TiTaNbRu9 (space group P4mm, No. 99), keeping the TiTaNbCo9 lattice; PBE; average nearest-neighbor distance 2.536 angstrom; mean bond length between the Ru site and its 12 nearest neighbours 2.554 angstrom
ZrTe5, sheet, +2.4% biaxial strain in its plane; r2SCAN; average nearest-neighbor distance 2.899 angstrom; z_max − z_min of the atomic positions 5.397 angstrom; shortest Zr–neighbor distance in the first coordination shell 2.997 angstrom; longest Zr bond length in the first coordination shell 3.043 angstrom
WMoS4, two-dimensional (2D) nanosheet; PBEsol; average nearest-neighbor distance 2.394 angstrom; z_max − z_min of the atomic positions 3.127 angstrom; a-axis length 3.143 angstrom; cell length b 5.446 angstrom; mean bond length between the S site and its 3 nearest neighbours 2.396 angstrom
t-zirconium(IV) oxide, under biaxial strain of -4.5% in the (100) plane, other dimensions fixed; PBE; average nearest-neighbor distance 2.073 angstrom; shortest O–neighbor distance in the first coordination shell 2.060 angstrom; longest O bond length in the first coordination shell 2.100 angstrom
indium(II) sulfide, two-dimensional (2D) nanosheet, in-plane ε_xx = ε_yy = +0.75%; PBEsol; average nearest-neighbor distance 2.524 angstrom; z_max − z_min of the atomic positions 5.125 angstrom; shortest In–neighbor distance in the first coordination shell 2.524 angstrom; longest In bond length in the first coordination shell 2.779 angstrom
indium orthovanadate (space group Cmmm, No. 65), keeping the FeVO4 lattice; PBEsol; average nearest-neighbor distance 1.796 angstrom; mean bond length between the In site and its 6 nearest neighbours 1.974 angstrom
HfRe2 (space group P63/mmc), +1.5% biaxial strain in the (0001) plane, other dimensions held; PBEsol; average nearest-neighbor distance 2.742 angstrom; shortest Re–neighbor distance in the first coordination shell 2.565 angstrom; longest Re bond length in the first coordination shell 2.737 angstrom
Hf2ZrMoN4 (space group P3m1, No. 156), shear strain of +1.2% between the [1-100] and [0001] directions; PBEsol; average nearest-neighbor distance 2.224 angstrom; shortest Zr–neighbor distance in the first coordination shell 2.301 angstrom; longest Zr bond length in the first coordination shell 2.345 angstrom
Ir2GaSb (space group P-6m2), +1.5% shear strain between [11-20] and [1-100]; PBE; average nearest-neighbor distance 2.632 angstrom; shortest Sb–neighbor distance in the first coordination shell 2.677 angstrom; longest Sb bond length in the first coordination shell 2.682 angstrom
A-gadolinium sesquioxide, ε = -4.5% along [1-100], all other strain components zero; PBEsol; average nearest-neighbor distance 2.245 angstrom; shortest Gd–neighbor distance in the first coordination shell 2.188 angstrom; longest Gd bond length in the first coordination shell 2.564 angstrom
LuAsSe2Te2 (space group P-6m2, No. 187), keeping the ScAsSe2Te2 lattice; PBE+D3(BJ); average nearest-neighbor distance 2.817 angstrom; mean bond length between the Lu site and its 6 nearest neighbours 2.744 angstrom
NaAgSn (space group P63/mmc, No. 194), keeping the NaCuSn lattice; PBE; average nearest-neighbor distance 2.869 angstrom; mean bond length between the Ag site and its 3 nearest neighbours 2.729 angstrom
Al2TaNbS8 (space group C2, No. 5), under biaxial strain of +3% in the (001) plane, other dimensions fixed; PBEsol; average nearest-neighbor distance 2.273 angstrom; shortest Nb–neighbor distance in the first coordination shell 2.281 angstrom; longest Nb bond length in the first coordination shell 2.282 angstrom
ditantalum pentoxide (space group Pmm2, No. 25), ε = -3.6% along [010], all other strain components zero; PBEsol; average nearest-neighbor distance 1.924 angstrom; shortest O–neighbor distance in the first coordination shell 1.921 angstrom; longest O bond length in the first coordination shell 2.101 angstrom
LaSc2N3 (space group P-3m1, No. 164), keeping the YSc2N3 lattice; PBEsol; average nearest-neighbor distance 2.265 angstrom; mean bond length between the La site and its 6 nearest neighbours 2.465 angstrom
AsSbSeTe2, two-dimensional (2D) nanosheet; PBE; average nearest-neighbor distance 2.902 angstrom; z_max − z_min of the atomic positions 6.869 angstrom; a-axis length 4.097 angstrom; mean bond length between the As site and its 6 nearest neighbours 2.863 angstrom
Sn4Si4C5Ge3 (space group P3m1, No. 156), under biaxial strain of +2.4% in the (0001) plane, other dimensions fixed; rev-vdW-DF2; average nearest-neighbor distance 2.120 angstrom; shortest Sn–neighbor distance in the first coordination shell 2.157 angstrom; longest Sn bond length in the first coordination shell 2.385 angstrom
Sr2ZnOsO6 (space group Fm-3m, No. 225), keeping the Sr2CdOsO6 lattice; PBEsol; average nearest-neighbor distance 2.161 angstrom; mean bond length between the Zn site and its 6 nearest neighbours 2.144 angstrom
SnPbSTe (space group Pmn21, No. 31), under biaxial strain of -3% in the (010) plane, other dimensions fixed; rev-vdW-DF2; average nearest-neighbor distance 2.856 angstrom; shortest Pb–neighbor distance in the first coordination shell 2.705 angstrom; longest Pb bond length in the first coordination shell 2.913 angstrom
InGaN2 (space group P3m1), +2.4% uniaxial strain along [0001], other dimensions held; PBEsol; average nearest-neighbor distance 2.012 angstrom; shortest N–neighbor distance in the first coordination shell 1.947 angstrom; longest N bond length in the first coordination shell 2.204 angstrom
InAlAsP (space group Pmm2, No. 25), keeping the InGaAsP lattice; PBEsol; average nearest-neighbor distance 2.449 angstrom; mean bond length between the Al site and its 4 nearest neighbours 2.428 angstrom
SnSi3 (space group Pmn21), +3.6% shear strain between [010] and [100]; r2SCAN; average nearest-neighbor distance 2.404 angstrom; shortest Si–neighbor distance in the first coordination shell 2.347 angstrom; longest Si bond length in the first coordination shell 2.606 angstrom
RuNi (space group P4/mmm), +3% uniaxial strain along [100], other dimensions held; PBEsol; average nearest-neighbor distance 2.562 angstrom; shortest Ni–neighbor distance in the first coordination shell 2.562 angstrom; longest Ni bond length in the first coordination shell 2.639 angstrom
Cs3Rb (space group Fm-3m), +2% biaxial strain in the (111) plane, other dimensions held; PBEsol; average nearest-neighbor distance 5.089 angstrom; shortest Cs–neighbor distance in the first coordination shell 5.087 angstrom; longest Cs bond length in the first coordination shell 5.184 angstrom
ScPb2TaO6 (space group Pmm2, No. 25), under biaxial strain of +2% in the (001) plane, other dimensions fixed; PBEsol; average nearest-neighbor distance 2.088 angstrom; shortest Pb–neighbor distance in the first coordination shell 2.279 angstrom; longest Pb bond length in the first coordination shell 2.672 angstrom
MnCoPt6 (space group P4/mmm, No. 123), shear strain of +6.75% between the [001] and [100] directions; PBEsol; average nearest-neighbor distance 2.628 angstrom; shortest Pt–neighbor distance in the first coordination shell 2.622 angstrom; longest Pt bond length in the first coordination shell 2.844 angstrom
Hf3Sn3N8 (space group R-3m, No. 166), keeping the Ge3Sn3N8 lattice; PBEsol; average nearest-neighbor distance 2.010 angstrom; d_avg (Hf site to first-shell neighbours) 2.034 angstrom
chalcopyrite magnesium silicon nitride, ε = +3% along [110], all other strain components zero; PBEsol; average nearest-neighbor distance 1.852 angstrom; shortest Mg–neighbor distance in the first coordination shell 2.116 angstrom; longest Mg bond length in the first coordination shell 2.140 angstrom
CdC12, two-dimensional (2D) nanosheet; PBEsol; average nearest-neighbor distance 1.613 angstrom; z_max − z_min of the atomic positions 7.367 angstrom; a-axis length 4.256 angstrom; mean bond length between the Cd site and its 12 nearest neighbours 3.947 angstrom
Rb2AgInCl6 double perovskite (space group Fm-3m, No. 225), keeping the Cs2AgInCl6 lattice; PBEsol; average nearest-neighbor distance 2.770 angstrom; mean bond length between the Rb site and its 12 nearest neighbours 3.668 angstrom
HfZr3 (space group P63/mmc, No. 194), under biaxial strain of +1.6% in the (0001) plane, other dimensions fixed; PBEsol; average nearest-neighbor distance 3.150 angstrom; shortest Zr–neighbor distance in the first coordination shell 3.150 angstrom; longest Zr bond length in the first coordination shell 3.239 angstrom
BiSbSe2Te (space group C2/m, No. 12), ε = -3% along [001], all other strain components zero; PBE+D3(BJ); average nearest-neighbor distance 2.867 angstrom; shortest Te–neighbor distance in the first coordination shell 3.142 angstrom; longest Te bond length in the first coordination shell 3.177 angstrom